Relaxed structures from a DFT study of N on O's site near the interface of Al2O3 on Al0.25Ga0.75N(0001)

They can include metastable forms and reference structures, such as a clean host or a free molecule. Learned potentials proposed many of the starting structures, and made any amorphous part.

A periodic cell (Al142Ga112H8N151O157, net moment 1 μB), relaxed in HSE06:
570
Lattice="11.037 11.47 0 -11.92 11.47 0 -0.3357 -0.4538 23.5157" pbc="T T T"
N -8.432 12.354 0.019
N 3.044 12.357 0.02
N 5.13 14.651 0.048
N 2.525 3.998 0.123
N -0.533 4.795 0.118
N -3.641 5.496 0.074
N 0.796 10.093 0.069
N -6.348 14.648 0.05
N 2.083 15.469 0.124
N -0.974 16.265 0.123
N -4.084 16.964 0.078
N 0.356 21.56 0.065
N 0.353 1.682 0.205
N 4.705 6.291 0.211
N -4.562 8.594 0.192
N 6.914 8.593 0.191
N -0.09 13.154 0.209
N -3.2 13.869 0.162
N 8.277 13.869 0.157
N 4.265 17.761 0.211
N 1.73 7.082 0.286
N -1.443 7.845 0.331
N -7.533 9.33 0.262
N 3.941 9.331 0.256
N -2.369 10.923 0.333
N 9.109 10.921 0.327
N -5.389 11.634 0.326
N 6.088 11.635 0.323
N 1.29 18.552 0.287
N -1.885 19.315 0.326
Al -6.752 12.928 0.732
Al 4.727 12.93 0.73
Ga -9.741 13.648 0.725
Ga 1.737 13.65 0.728
Ga -4.578 15.188 0.694
Ga 6.902 15.19 0.689
Ga -1.007 3.006 0.752
Ga 1.217 5.255 0.806
Ga -1.912 6 0.81
Ga -4.945 6.765 0.784
Ga -8.917 10.623 0.761
Ga 2.561 10.626 0.762
Ga -0.527 11.341 0.812
Ga -1.449 14.478 0.758
Ga -7.606 15.934 0.771
Ga 3.873 15.935 0.771
Ga 0.776 16.726 0.809
Ga -2.354 17.472 0.811
Ga -5.388 18.235 0.784
Ga -0.969 22.809 0.807
Al 3.481 7.575 0.85
Ga 0.35 8.354 0.855
Ga -2.817 9.094 0.902
Ga 8.661 9.094 0.898
Al -5.817 9.837 0.868
Al 5.659 9.837 0.863
Al -3.642 12.189 0.887
Al 7.837 12.189 0.882
Al 3.041 19.045 0.852
Ga -0.092 19.822 0.853
N -0.969 2.971 2.707
N 4.308 4.491 2.731
N -4.963 6.8 2.74
N 6.515 6.799 2.74
N 3.391 7.562 2.737
N 5.653 9.892 2.749
N -8.934 10.669 2.724
N 2.544 10.67 2.724
N -6.756 12.864 2.678
N 4.722 12.866 2.676
N -9.773 13.64 2.702
N 1.705 13.641 2.705
N -1.411 14.441 2.712
N -4.529 15.197 2.694
N 6.949 15.198 2.69
N 3.866 15.962 2.731
N 2.95 19.031 2.739
N 1.233 5.303 2.76
N -1.873 6.014 2.766
N 0.386 8.309 2.797
N -2.761 9.091 2.819
N 8.718 9.091 2.816
N -5.825 9.892 2.754
N -0.537 11.373 2.756
N 10.942 11.371 2.751
N -3.685 12.154 2.766
N 7.794 12.154 2.76
N 0.791 16.773 2.763
N -2.315 17.485 2.767
N -0.055 19.778 2.796
Ga 2.543 3.976 3.345
Ga -7.617 9.367 3.349
Ga 3.861 9.367 3.347
Al -5.424 11.654 3.341
Al 6.055 11.654 3.336
Al -8.484 12.401 3.337
Al 2.995 12.403 3.338
Ga -6.289 14.664 3.322
Ga 5.19 14.666 3.32
Ga 2.101 15.447 3.348
Ga 0.359 1.699 3.352
Ga -0.535 4.748 3.38
Ga -3.654 5.504 3.358
Ga 4.746 6.284 3.353
Al 1.675 7.045 3.375
Ga -1.416 7.807 3.383
Ga -4.532 8.579 3.408
Ga 6.947 8.58 3.404
Ga 0.802 10.117 3.398
Ga -2.322 10.891 3.395
Ga 9.158 10.89 3.39
Ga -0.083 13.169 3.357
Ga -3.192 13.947 3.356
Ga 8.287 13.947 3.351
Ga -0.977 16.219 3.383
Ga -4.095 16.974 3.359
Ga 4.304 17.755 3.355
Al 1.234 18.515 3.377
Ga -1.858 19.277 3.383
Ga 0.361 21.586 3.397
N -5.403 11.65 5.243
N 6.077 11.65 5.238
N 0.31 1.724 5.311
N -2.699 2.478 5.312
N 2.541 3.977 5.298
N -0.555 4.708 5.34
N -3.671 5.545 5.312
N -6.689 6.315 5.314
N 4.791 6.315 5.311
N 1.661 7.036 5.274
N -1.447 7.839 5.334
N -7.643 9.386 5.301
N 3.836 9.387 5.298
N -10.656 10.127 5.344
N 0.821 10.128 5.344
N -2.31 10.84 5.348
N 9.17 10.84 5.343
N -8.519 12.368 5.256
N 2.959 12.369 5.257
N -0.132 13.193 5.317
N -3.141 13.947 5.317
N -6.279 14.685 5.281
N 5.199 14.686 5.28
N 2.098 15.447 5.302
N -0.997 16.177 5.344
N -4.113 17.015 5.313
N 1.22 18.505 5.277
N -1.888 19.309 5.335
N -4.494 8.563 5.359
N 6.985 8.563 5.355
Ga 2.094 2.194 5.943
Al -0.977 2.959 5.943
Ga -4.066 3.735 5.914
Ga 4.316 4.507 5.89
Ga 1.22 5.254 5.948
Ga -1.877 6.027 5.919
Al -4.952 6.806 5.91
Al 6.527 6.807 5.908
Ga -8.054 7.582 5.917
Ga 3.426 7.582 5.913
Ga 0.344 8.328 5.934
Al -2.747 9.086 5.93
Al 8.732 9.087 5.927
Ga -5.85 9.869 5.913
Ga 5.629 9.87 5.908
Al -8.93 10.633 5.923
Al 2.548 10.632 5.92
Ga -3.638 12.151 5.925
Ga 7.842 12.152 5.919
Ga -6.748 12.9 5.9
Ga 4.733 12.9 5.896
Ga 1.652 13.664 5.946
Al -1.42 14.429 5.948
Ga -4.509 15.204 5.918
Ga 3.874 15.977 5.892
Ga -2.32 17.497 5.921
Ga -0.096 19.797 5.937
Ga -0.092 -0.079 5.957
Ga -0.534 11.39 5.961
Ga 0.777 16.724 5.952
N 4.27 4.498 7.832
N -4.947 6.809 7.798
N 6.531 6.81 7.796
N -2.727 9.101 7.827
N 8.753 9.103 7.824
N -8.911 10.61 7.823
N 2.566 10.607 7.821
N 4.721 12.918 7.848
N 3.826 15.967 7.835
N -0.056 -0.046 7.915
N 2.059 2.231 7.922
N -0.979 2.908 7.855
N -4.041 3.703 7.868
N 1.251 5.228 7.925
N -1.861 6.014 7.862
N -8.049 7.622 7.873
N 3.432 7.624 7.866
N 0.347 8.317 7.883
N -5.895 9.878 7.861
N 5.584 9.879 7.856
N -0.5 11.421 7.92
N -3.637 12.178 7.885
N 7.844 12.179 7.878
N -6.761 12.919 7.853
N 1.617 13.7 7.928
N -1.423 14.377 7.861
N -4.483 15.173 7.872
N 0.806 16.696 7.931
N -2.304 17.484 7.863
N -0.091 19.786 7.889
Ga -6.721 6.3 8.415
Ga 4.757 6.301 8.413
Ga -4.518 8.621 8.436
Ga 6.96 8.622 8.433
Ga -6.294 14.708 8.439
Ga 5.186 14.708 8.435
Al 0.331 1.694 8.538
Al -2.729 2.452 8.455
Al 2.573 3.973 8.478
Ga -0.571 4.721 8.502
Ga -3.637 5.526 8.465
Ga 1.678 7.055 8.503
Ga -1.421 7.795 8.502
Al -7.623 9.38 8.467
Al 3.858 9.379 8.463
Ga -10.669 10.1 8.529
Ga 0.809 10.096 8.531
Ga -2.285 10.888 8.498
Ga 9.196 10.891 8.491
Ga -5.421 11.664 8.5
Ga 6.063 11.662 8.494
Ga -8.524 12.395 8.508
Ga 2.96 12.39 8.498
Al -0.113 13.161 8.54
Al -3.174 13.921 8.46
Al 2.128 15.444 8.483
Ga -1.018 16.192 8.507
Ga -4.082 16.997 8.466
Ga 1.236 18.52 8.514
Ga -1.864 19.266 8.5
N -2.698 2.475 10.338
N -6.707 6.278 10.335
N 4.769 6.282 10.334
N -3.145 13.941 10.345
N 2.654 3.984 10.39
N -3.666 5.541 10.414
N -1.416 7.763 10.45
N -4.54 8.703 10.37
N 6.94 8.706 10.367
N -7.626 9.414 10.365
N 3.856 9.414 10.36
N -2.263 10.886 10.445
N 9.221 10.892 10.437
N -6.315 14.744 10.377
N 5.165 14.742 10.372
N 2.207 15.454 10.403
N -4.114 17.013 10.414
N -1.858 19.236 10.446
N 0.307 1.69 10.49
N -0.602 4.704 10.473
N 1.693 7.031 10.477
N 0.852 10.046 10.496
N -10.625 10.053 10.492
N -5.46 11.678 10.462
N 6.028 11.675 10.455
N -8.55 12.366 10.479
N 2.94 12.356 10.468
N -0.134 13.155 10.495
N -1.056 16.173 10.481
N 1.251 18.487 10.495
Ga -4.069 3.72 10.912
Ga 1.235 5.203 10.889
Ga -4.515 15.192 10.918
Ga 0.776 16.66 10.911
Al -1.018 2.938 11.039
Al 4.385 4.566 10.987
Ga -4.972 6.871 10.956
Ga 6.502 6.876 10.958
Ga -7.981 7.598 10.97
Ga 3.494 7.6 10.966
Ga -2.731 9.109 10.997
Ga 8.751 9.117 10.986
Al -5.886 9.91 10.986
Al 5.593 9.912 10.988
Ga -6.794 12.987 11.026
Ga 4.696 12.98 11.014
Ga 1.658 13.686 11.035
Al -1.466 14.404 11.04
Al 3.947 16.032 10.987
Ga 2.088 2.235 11.064
Ga 0.341 8.257 11.141
Al -8.924 10.605 11.108
Al 2.557 10.599 11.102
Ga -3.64 12.158 11.058
Ga 7.846 12.162 11.05
Ga -0.1 19.739 11.13
Ga -1.939 6.014 11.169
Ga -11.975 11.296 11.176
Ga -0.5 11.284 11.178
Ga -2.393 17.496 11.177
H -3.607 12.177 12.597
H 7.882 12.188 12.59
O 1.158 4.993 12.719
O -4.868 7.355 12.719
O 6.583 7.386 12.716
O -6.145 9.912 12.727
O 5.313 9.925 12.727
O 6.906 14.844 12.746
O -7.588 7.479 12.77
O 3.864 7.487 12.771
O -2.401 8.96 12.818
O -7.172 13.497 12.845
O 4.332 13.476 12.837
O -4.575 14.845 12.752
O -7.18 16.236 12.755
O 4.305 16.224 12.755
O 0.645 16.412 12.756
O -2.845 20.458 12.809
O -1.066 2.982 12.866
O -8.884 10.79 12.904
O 2.584 10.79 12.896
O -1.498 14.425 12.874
O 1.886 2.432 12.989
O -2.469 6.116 13.006
O 0.24 7.875 13.044
O -0.241 10.724 12.984
O 1.486 13.84 12.975
O -2.967 17.617 12.996
O -0.172 19.394 13.017
O -0.676 22.224 12.985
Al -3.779 19.167 13.547
Al -3.312 7.65 13.555
Al 5.27 14.848 13.625
Al -6.221 14.858 13.631
Al 0.136 14.892 13.63
Al -2.713 2.856 13.748
Al 0.519 3.563 13.667
Al -6.142 8.302 13.693
Al 5.305 8.312 13.694
Al 3.994 6.048 13.794
Al 0.84 6.374 13.784
Al -7.312 10.737 13.836
Al 4.151 10.752 13.843
Al -3.158 14.333 13.763
Al 3.585 17.516 13.798
Al 0.45 17.886 13.751
Al -0.899 9.19 13.943
Al -1.337 20.692 13.93
Al -8.584 13.63 13.982
Al 2.936 13.59 13.977
Al 1.142 11.141 14.178
Al -10.332 11.16 14.19
O -0.361 5.364 14.6
O -3.217 12.758 14.622
O 8.264 12.757 14.618
O 2.007 17.639 14.641
O 2.412 6.167 14.65
O -4.498 8.569 14.749
N -0.821 17.076 14.725
Al -2.14 5.71 14.795
O 6.946 8.585 14.755
O -6.363 11.87 14.814
O 5.119 11.874 14.821
O 3.728 14.965 14.843
Al -2.655 17.223 14.793
O -6.344 6.788 14.905
O 5.097 6.797 14.91
O -7.23 9.305 14.865
O 4.228 9.318 14.868
O -7.755 14.991 14.85
O -1.879 7.606 14.988
O 2.688 12.121 14.983
O -8.804 12.151 14.987
O 0.011 12.276 15.049
O -2.423 19.133 15.008
O 0.456 0.809 15.071
O -2.443 3.96 15.05
O 0.745 9.646 15.122
O -1.991 10.197 15.108
O 9.49 10.216 15.103
O -5.209 14.383 15.084
O 6.271 14.38 15.082
O -2.888 15.454 15.051
O 0.303 21.126 15.124
Al -1.743 11.917 15.252
Al 9.74 11.931 15.258
O 0.846 3.358 15.402
Al -4.864 12.555 15.434
Al 6.625 12.552 15.437
O 0.354 14.819 15.375
O -3.946 5.854 15.537
O -4.426 17.324 15.547
Al -3.457 9.544 15.836
Al 8.03 9.537 15.827
Al -4.954 7.246 16.008
Al 6.498 7.257 16.009
Al -3.965 4.139 16.183
Al -4.417 15.611 16.198
Al -0.116 4.743 16.33
Al 2.359 6.345 16.421
O -4.192 11.013 16.401
O 7.295 11.012 16.4
Al -7.395 12.217 16.355
Al 4.098 12.214 16.365
Al -0.595 16.214 16.353
Al 1.892 17.795 16.417
Al 0.558 1.936 16.564
Al -7.46 9.016 16.552
Al 4.022 9.029 16.557
Al 0.103 13.4 16.557
Al -7.566 15.322 16.594
Al 3.92 15.317 16.586
O 2.509 8.098 16.729
O 2.056 19.555 16.717
O -1.16 1.292 16.781
O -1.727 5.691 16.82
Al 0.985 9.105 16.773
O -1.603 12.745 16.777
Al 0.535 20.578 16.775
O 0.745 6.14 16.875
Al -1.833 7.47 16.912
O -2.228 17.189 16.901
Al -2.318 18.96 16.943
O -3.488 8.178 16.979
O 7.95 8.196 17.006
O -5.76 12.799 17.033
O 5.729 12.798 17.039
O 0.302 17.57 16.969
O -8.1 13.726 17.138
O 3.384 13.722 17.135
O -6.17 7.942 17.218
O 5.291 7.941 17.226
O -5.991 15.873 17.243
O 5.496 15.876 17.229
O 3.27 5.108 17.291
O -0.676 8.777 17.303
O -7.523 10.652 17.294
O 3.957 10.656 17.305
O 2.833 16.571 17.279
O -1.124 20.242 17.308
O -0.198 3.415 17.558
O -0.652 14.872 17.557
O -2.979 3.703 17.669
O -3.432 15.156 17.676
Al -4.749 11.748 17.926
Al 6.74 11.743 17.927
Al -1.862 2.384 17.958
O -10.408 12.796 18.008
O 1.07 12.792 17.989
Al -2.307 13.844 17.955
O -9.911 9.8 18.358
O 1.56 9.801 18.361
Al -2.397 5.243 18.562
O -3.426 12.562 18.65
Al -2.858 16.706 18.584
O 8.053 12.573 18.65
Al -8.66 13.697 18.815
Al 2.82 13.703 18.812
O -1.755 7.11 18.863
Al -6.413 7.581 18.94
Al 5.055 7.582 18.949
O -2.2 18.641 18.922
Al -1.199 9.212 18.978
Al 5.445 16.014 19.049
Al -1.651 20.656 19.001
O -5.575 10.702 19.084
O 5.903 10.701 19.087
Al -10.403 11.376 19.103
Al 1.08 11.384 19.099
Al -6.041 16.011 19.061
O 2.104 3.589 19.222
Al 2.92 5.218 19.248
O -2.794 10.014 19.228
O 8.678 10.024 19.229
Al -7.394 10.566 19.209
Al 4.084 10.569 19.219
O -0.634 10.925 19.186
O 1.658 15.059 19.215
Al 2.483 16.687 19.244
O -1.077 22.381 19.191
Al 0.276 3.362 19.342
O 4.641 5.918 19.308
O -7.737 8.73 19.258
O 3.733 8.732 19.272
Al -0.173 14.84 19.342
O 4.205 17.388 19.297
O 1.679 6.563 19.363
O 1.252 18.034 19.384
O -0.92 2.058 19.485
O -0.839 4.84 19.505
Al 1.936 8.367 19.53
O -8.521 11.989 19.473
O 2.95 11.993 19.471
O -1.367 13.532 19.487
O -7.141 14.659 19.538
O 4.339 14.665 19.531
O -1.287 16.321 19.504
Al 1.508 19.837 19.535
O -3.954 5.116 19.576
Al -2.075 11.86 19.576
Al 9.404 11.855 19.569
O -4.404 16.583 19.588
Al -0.189 6.572 19.697
Al -4.373 9.602 19.731
Al 7.104 9.597 19.727
Al -0.622 18.05 19.7
O -4.993 8.014 19.812
O 6.48 8.01 19.815
O 0.111 8.427 19.959
O -0.306 19.906 19.972
O -10.336 11.12 21.021
O 1.137 11.122 21.021
O 0.54 3.526 21.223
O 3.035 5.037 21.179
O -7.493 10.527 21.193
O 3.976 10.53 21.193
O -5.213 13.476 21.233
O 6.262 13.474 21.229
O 0.098 15.003 21.221
O 2.604 16.5 21.177
O 2.038 8.588 21.35
O -2.638 11.996 21.299
O 8.839 11.997 21.294
O -9.424 8.589 21.356
O -8.522 13.668 21.434
O 2.956 13.67 21.431
Al -6.705 14.323 21.424
Al 4.773 14.327 21.419
O -6.141 16.147 21.432
O 5.343 16.149 21.427
O -2.553 3.765 21.481
Al -3.898 5.042 21.516
O -0.673 6.286 21.46
O -4.251 9.671 21.501
O 7.224 9.669 21.5
Al -8.739 11.839 21.548
O -2.993 15.237 21.486
Al -4.344 16.51 21.529
O -1.108 17.757 21.466
O -3.47 6.84 21.61
O -6.661 7.554 21.605
O 4.81 7.555 21.605
O -1.462 9.195 21.631
Al 0.467 9.519 21.634
Al 2.734 11.843 21.551
O -3.916 18.306 21.615
O -1.907 20.662 21.621
Al 0.034 20.983 21.628
Al -0.895 4.463 21.714
Al -1.335 15.938 21.721
Al 2.233 3.551 21.753
Al -4.862 7.989 21.76
Al 6.612 7.988 21.761
Al -3.597 13.509 21.782
Al 7.88 13.506 21.776
Al 1.792 15.023 21.754
Al 4.456 5.81 21.859
Al -7.807 8.923 21.911
Al 3.66 8.921 21.904
Al 4.019 17.28 21.858
Al -1.859 7.457 22.02
Al -2.74 10.392 22.03
Al 8.737 10.39 22.022
Al -2.303 18.926 22.012
H 0.01 1.207 22.701
H -0.432 12.679 22.705
H 1.363 6.654 22.782
H -5.696 11.159 22.818
H 5.781 11.16 22.814
H 0.924 18.121 22.784
